Calculated properties

dried amorphous SiO₂ with 1.4 × 10¹⁴ free OH/cm² and strained, exposed surface Si, reaction HfCl4 → HfCl3* + Cl* at a full inhibitor layer of aniline (bound by aniline → C6H6N* + H*; 1.4 per nm²), 1.45 nm² surface unit cell, gas-phase pressure of 10 Pa | transition-state theory on ωB97M-V//r2SCAN+rVV10 (remark: not checked against measurements; an unconfirmed saddle; one patch of a glass that a learned potential made; the slab has a lower form; with estimated vibrations) | log k (base 10, k in s⁻¹) for the surface reaction from the adsorbed state at 250 °C -0.6
hydroxylated wurtzite ZnO(0001) carrying 5.6 μ-OH per nm², after 1.8 HF per nm² were adsorbed, removal of one surface atom as H2O(g), cell area 1.08 nm² | rev-vdW-DF2//r2SCAN+rVV10 (remark: not checked against measurements; a rebuilt layer, which a real surface needn't reach; an upper bound; the polar slab has an unscreened field) | removal energy at the easiest site found, with any ligands taken from the surface 1.20 eV
Hf₂Si₂O₅N₂ (amorphous), reaction Hf-N + H2O → Hf-OH + H-N of one molecule with one Hf-N bond, at one 2.17 Å bond picked as typical, with the attacked Hf bonded to 3 N and 5 O, and the leaving N to 1 Si and 3 Hf at angles of 90°, 109° and 125° to the bond | transition-state theory on r2SCAN+rVV10 (remark: not checked against measurements; a learned potential made the glass; other bonds change too; the search is unsure in glasses with a metal; the attacked bond doesn't fully break; a higher saddle may lie on the way; no tunnelling or back reaction) | base-10 logarithm of the unimolecular rate constant in s⁻¹ for reaction of the pre-reactive complex at 400 °C 6.9 | log10 of the number of reactions per bond per second at 400 °C when equilibrated with the gas at 1 bar -0.1 | base-10 logarithm of the unimolecular rate constant in s⁻¹ for reaction of the pre-reactive complex at 900 °C 9.7 | log10 of the number of reactions per bond per second at 900 °C when equilibrated with the gas at 1 bar 2.0
gaseous TaH(BH2NC(CH3)3)(N(CH3)2)3 | ωB97X-D3(BJ) | permanent dipole moment 2.48 D
fluorinated monoclinic ZrO2(-111), with 18.0 F per nm², band of the Zr-F stretch of F bonded to Zr (6 modes per cell), simulation cell of 1.3 nm² | r2SCAN+rVV10 (remark: such values missed their lab check in r2SCAN+rVV10) | min. harmonic freq. in the band 632 1/cm | max. harmonic freq. in the band 684 1/cm | harmonic IR band position for out-of-plane polarization 683 1/cm | infrared absorption wavenumber (harmonic approx., in-plane field) 634 1/cm
Mo [Im3̄m], Al_Mo | RPBE + defect scattering theory | residual resistivity per atomic percent in the dilute limit 5.22 μΩ cm per at.%
monoclinic P21/c HfO₂, +1% biaxial strain relative to the polar phase's (111) plane, lowest-energy orientation for this phase | r2SCAN+rVV10 (remark: not checked against measurements) | smallest pseudocubic lattice constant 4.909 Å | intermediate pseudo-cubic cell parameter 5.065 Å | longest pseudocubic lattice parameter 5.279 Å
CoH(PF2)(PF3) adsorbed on Al/Co-terminated CoAl(110) | rev-vdW-DF2 | net charge of the adsorbed species by Bader analysis -0.74 e | ΔΦ (after minus before adsorption) at one adsorbate per 0.91 nm² 0.53 eV | harmonic ν_max of the adsorbate 1470 1/cm
the aqueous cleavage of the Si-Ge bond of SiH2(OH)-Ge(SiH3)3 (a cluster model of SiGe) by F⁻, 3 further explicit waters, etchant at 1 mol/L, associative path | B3LYP-D4/C-PCM (remark: this method missed its lab check; ωB97M-V's barriers for Ge and SiGe are far above those from measured etch rates) | G(top) − G(bottom) at 25 °C for the two points that set the ωB97M-V barrier 72.3 kJ/mol
IrSi [Pnma], carbon trapped by the iridium vacancy, C adjacent to 3 Si and 1 Ir, E_f(vacancy) included, reference states: C(diamond) for the solute, pure Ir for the removed atom | RPBE on rescaled r2SCAN geometries (remark: not checked against measurements) | heat of solution without zero-point correction 3.58 eV
splitting of Si(OSiH₃)₃–CH₃ (a cluster mimicking low-k organosilica) at the Si–C bond by HF under aqueous conditions, extra explicit H2O: 3, etchant: 1 mol/L, pathway: direct, no adduct | LC-ωPBE-D3(BJ)/SMD//B3LYP-D4 (remark: this method missed its lab check; the change with temperature is unreliable) | log10(k_Eyring/s⁻¹) per bond at 80 °C with 1 mol/L etchant -15.2
CuAu-type In₀.₅Ga₀.₅As, O_As, ordered alloy, lowest-energy configuration for each charge state | HSE06 (remark: not checked against measurements) | minimum principal component of the elastic dipole tensor, charge state +1, Fermi level at the valence band maximum (positive for expansion) -10.3 eV | intermediate principal component of the defect elastic dipole in charge state +1, Fermi energy at the valence-band maximum, positive for a defect that expands the host -7.7 eV | highest elastic dipole principal value for the defect with charge +1, Fermi level at the top of the valence band (expansion positive) 4.0 eV
surface reaction C5H5* + O* → cyclo[CCHCHCHCH]* + OH* over Ir(211) | r2SCAN+rVV10//rev-vdW-DF2 (remark: not checked against measurements) | ΔE_r (each adsorbed species calculated separately) 0.22 eV
diffusion of the Ru vacancy along the Σ5 (310)[001] symmetric tilt grain boundary in CsCl-type RuAl | PBEsol (remark: not checked against measurements) | migration activation energy E_a,m parallel to [001] 0.92 eV | migration activation energy E_a,m parallel to [13̄0] 3.35 eV | minimum migration barrier over directions, relative to the bulk value -1.28 eV | migration barrier in the easiest direction minus the bulk's, plus the segregation energy -2.16 eV
ordered Hf₀.₅Zr₀.₅O₂ [Pc], Oᵢ, polar orthorhombic phase, Hf and Zr in alternate (001) planes, charge -1, spin 1/2, about C1 symmetry, nucleus: Zr with 8 O at 2.07 to 2.51 Å, 2.11 Å from the atom with the most spin | DD-PBE0 on HSE06 geometries (remark: this charge is never the stable one; the isotropic part is numerically unsure by about 3 MHz; the isotropic part lacks core polarization) | isotropic ⁹¹Zr HFCC 14.6 MHz
amorphous InGaZnO4 of low density (5.53 g/cm³), Zn atom (bonded to 5 O; 3.20 Å from the defect) at interstitial H (charge -1; as a hydroxyl; nearest metals In at 2.5 Å, In at 2.7 Å, Ga at 2.9 Å, In at 3.0 Å and Ga at 3.0 Å) | LAK on r2SCAN geometries (remark: such values missed their lab check; a learned potential made the glass; it may ionize in a larger cell; metals trap two of the electrons, and in HSE06 such forms are almost never as stable as charge +1) | nuclear quadrupole coupling constant C_Q of ⁶⁷Zn 16.5 MHz
the gas-phase dissociation InHMeCl → InHCl + CH3 | CCSD(T)//ωB97X-D3(BJ) (remark: not checked against measurements) | D_0 2.71 eV
bare Ru(0001) slab, reaction [CH3O3S]* + HfCl4 → Cl* + [CH3O3S]HfCl3* at a full inhibitor layer of methanesulfonic acid (bound by MeSO3H → CH3SO3* + ½ H2; 5.7 per nm²), less one molecule per cell,, 1.57 nm² surface unit cell, gas-phase pressure of 10 Pa | transition-state theory on rev-vdW-DF2//r2SCAN+rVV10 (remark: not checked against measurements; from a constrained structure, not a true saddle; the top may be a constrained point on the way into the layer; with estimated vibrations) | Arrhenius activation energy at 250 °C, relative to the adsorbed state 1.06 eV | log k (base 10, k in s⁻¹) for the surface reaction from the adsorbed state at 250 °C 2.4 | log10 of the reverse rate constant in s⁻¹ at 250 °C -2.8 | log10 of the forward turnover frequency in s⁻¹ at 250 °C, neglecting the reverse reaction 1.5
Σ3 (111)[1-10] symmetric tilt grain boundary in fluorite NiSi2 | r2SCAN + Landauer transport (remark: this method missed its lab check on pure metals' clean boundaries) | area-specific resistance 4.64 fΩ m² | mean electron reflectance 72.7 % | specific Landauer conductance (per unit area) 0.1566 ×10¹⁵ S/m²
Cu(100)-supported Mo4 cluster, adsorption only, no surface reaction | PBEsol (remark: the same calculation in r2SCAN+rVV10 missed its lab check) | energy of the heaped or upright form less the flat-lying form 1.84 eV
Al [Fm3̄m], (111) cleavage through a layer of substitutional Ca on Al sites, calcium sheet concentration 3.63/nm², equivalent to 1 in every 4 primitive planar cells, neutral supercell, split at an interlayer distance of 2.30 Å | RPBE on rescaled r2SCAN geometries (remark: not checked against measurements) | change in work of separation per Ca solute atom vs. the undoped crystal, without surface relaxation -0.34 eV | peak cohesive stress in unrelaxed cleavage, approximated by the stress at r2SCAN's peak-stress opening 9.48 GPa | peak traction change Δσ_max/σ_max,0 relative to the pure crystal (estimated at the r²SCAN peak opening) -12.3 %
clean Ge(001) 2×1, reaction Si2H6(g) → Si2H5* + H* (dissociative adsorption; Si2H5 goes to the Ge atom and H to the Ga atom) at the two atoms of one dimer (bare Ge and bare Ga), surface supercell of 2.56 nm² | transition-state theory on HSE06-D3(BJ)//r2SCAN+rVV10 (remark: r2SCAN+rVV10 missed its lab check on barriers) | log10 of the number of barrier crossings per second per free site from the gas at 1 Torr, 300 °C 1.5 | log10 of the number of barrier crossings per second per free site from the gas at 1 Torr, 400 °C 1.6 | log10 of the number of barrier crossings per second per free site from the gas at 1 Torr, 500 °C 1.7 | log10 k (s⁻¹) for barrier crossing from the adsorbed state, 300 °C 6.0 | log10 k (s⁻¹) for barrier crossing from the adsorbed state, 400 °C 6.9 | log10 k (s⁻¹) for barrier crossing from the adsorbed state, 500 °C 7.6
dissociation of adsorbed cyclo[CH(SiI₂)CHCHCHCH] into adsorbed Cp and SiI₂ on the Si-terminated (112) surface of tetragonal MoSi₂ | r2SCAN+rVV10//rev-vdW-DF2 (remark: the same calculation in rev-vdW-DF2 missed its lab check; the surface itself rearranges) | forward activation barrier from the adsorbed reactant 1.28 eV
beta-Si₃N₄ [P6₃/m], Ag_Si, total magnetic moment 1 μB for q = -2 and 0 μB for q = -3 | HSE06 (remark: from an extrapolated curve; such barriers missed their lab check, and real ones can be far lower) | classical hole trapping barrier from configuration-coordinate potential energy curves, defect charge -3 before capture 2.36 eV
Rh [Fm3̄m], edge dislocation with Burgers vector 1/2⟨110⟩, Burgers vector b = 1/2⟨110⟩, line direction ξ = ⟨112⟩, glide on (111), dipole supercell, d_core–core = 24 Å | PBEsol (remark: not checked against measurements; includes a splitting whose width the cell sets) | E_core (r_c = b) 0.247 eV/Å
reaction Ti(N(CH3)2)2Cl2* + Al(N(CH3)2)2* → Al(N(CH3)2)2Cl* + Ti(N(CH3)2)2Cl* on Al-terminated Al3Ti(110) | optB88-vdW//rev-vdW-DF2 (remark: this method puts whole depositions too far uphill) | ΔE_r (each adsorbed species calculated separately) -0.22 eV
regular Si-Si bond near the interface of SiO2 on Si(001) under 1.5% biaxial compression, depth 1.5 Å in Si (interface 1), 1 O + 3 Si coordination | HSE06 (remark: one site in one model) | total spin moment in charge state 0 0.00 μ_B | nearest Si–Si spacing across the vacancy for q = 0 2.30 Å
gas-phase reaction LaCp2(NH2) → LaCp2 + NH2 | a collision-limit estimate on r2SCAN-D4//PBE0-D3(BJ) (remark: not checked against measurements) | common logarithm of an upper bound on the high-pressure-limit rate constant in s⁻¹ at 200 °C -24.7 | common logarithm of an upper bound on the high-pressure-limit rate constant in s⁻¹ at 300 °C -17.5 | common logarithm of an upper bound on the high-pressure-limit rate constant in s⁻¹ at 400 °C -12.5
RhZn₁₃ [C2/m], DFT structure at the r2SCAN level, a axis longest and c shortest | LAK | average Fermi velocity 10.4 ×10⁵ m/s
CuP₂ [P2₁/c] | RPBE//rev-vdW-DF2 (remark: not checked against measurements) | harmonic Gibbs free energy of formation at 200 °C from solid Cu and black phosphorus -0.136 eV/atom | harmonic Gibbs free energy of formation at 300 °C from solid Cu and black phosphorus -0.135 eV/atom | harmonic Gibbs free energy of formation at 400 °C from solid Cu and black phosphorus -0.135 eV/atom
Cl at the Cu/SiO₂ coincidence phase boundary, (111) plane of Cu against the O-terminated (0001) plane of α-quartz SiO₂, most favorable segregation site, 1 solute per 0.66 nm², supercell with 4:1 surface cells, rotation angle 0°, in-plane strains in SiO₂ of 2.8% and 2.8% | r2SCAN (remark: an idealized interface, with no sites tried inside the SiO2) | distance from the Cl solute to the nearest Cu atom 2.19 Å | distance from the Cl solute to the nearest O atom 2.88 Å | Bader charge of the chlorine solute -0.57 e | Voronoi atomic volume of segregated Cl 16.0 Å³
pair of neutral Li and Te atoms in vacuum, classical trajectories on the repulsive branch of the lowest potential curve found, Li impinging on stationary Te, laboratory impact energy | scalar-relativistic r2SCAN (remark: not checked against measurements) | elastic stopping cross section at 105 eV 23.4 eV Å² | elastic stopping cross section at 316 eV 37.2 eV Å² | elastic stopping cross section at 1054 eV 51.7 eV Å² | elastic stopping cross section at 3163 eV 61.7 eV Å²